First-principles data

Mo2B (I4/m), spin-orbit: if heavy / r2SCAN meta-GGA / logarithmic mean energy of the phonons that couple in r2SCAN, with any correction for spin-orbit coupling: 25.1 meV / London penetration depth without defects in r2SCAN, with any correction for spin-orbit coupling: 51 nm / coherence length without defects in r2SCAN, with any correction for spin-orbit coupling: 39 nm / spread of the superconducting gap over the Fermi surface in r2SCAN, with any correction for spin-orbit coupling: 39 % / product of λ and the phonons' mean square energy in r2SCAN, with any correction for spin-orbit coupling: 666 meV²
Li2NiSi (100) surface (P42/mmc, No. 131), no spin / r2SCAN meta-GGA / work function: 2.58 eV
Fe3GaSn2 (P6/mmm, No. 191) / r2SCAN meta-GGA / volume: 17.1 Å³ per atom
LiIn2AsS2 (I-4m2, No. 119) / HSE06 hybrid DFT / computed least direct gap: 1.55 eV / computed band gap with spin-orbit coupling: 1.48 eV / density: 4.22 g/cm³ / energy above competing phases: 31 meV/atom
ZrTi5C3 (C2/m) / r2SCAN meta-GGA / formation energy: -0.68 eV per atom
Si2BO4N (P63/m, No. 176) / r2SCAN+rVV10 / magnetic moment: 0.00 μB per atom
Ga5As5H5IBr4 (Cm, No. 8) / r2SCAN+rVV10 / computed Kane energy of the transition across the least direct gap: 0.73 eV
Ac2PbSe (P4/mmm, No. 123) / r2SCAN+rVV10 / volume: 36.2 Å³ per atom
ZrMo8O26 (P-1, No. 2), scheme: MBD-FI, parts: layers / the tool for HSE06 with many-body dispersion / exfoliation energy in HSE06 without a dispersion term: 10.7 meV/Å²
InGaSeS2 (Cmc21, No. 36) / r2SCAN+rVV10 / lattice thermal conductivity in its best direction at 300 K by the Boltzmann equation in r2SCAN: 6.65 W/(m K)
NaLi2Bi (Fm-3m, No. 225) / r2SCAN+rVV10 / shear modulus: 23 GPa / Young's modulus: 54 GPa
YZr2N3 (P4/mmm, No. 123) / r2SCAN meta-GGA / density: 6.76 g/cm³ / energy above competing phases: 46 meV/atom / cohesive energy: 6.90 eV/atom / states at Fermi level: 0.27 per eV per atom
CaZnSbBr (P-3m1, No. 164) / r2SCAN meta-GGA / formation energy: -1.21 eV per atom
Si7Se12S2 (Ibam, No. 72) / HSE06 hybrid DFT / volume: 35.1 Å³ per atom
HfTi2B2C2 (R-3m, No. 166) / r2SCAN meta-GGA / volume: 10.1 Å³ per atom
Li4Cu2O (112) surface (P4/nmm, No. 129) / r2SCAN meta-GGA (remark: perhaps lowered by a distortion) / surface energy: 0.67 J/m²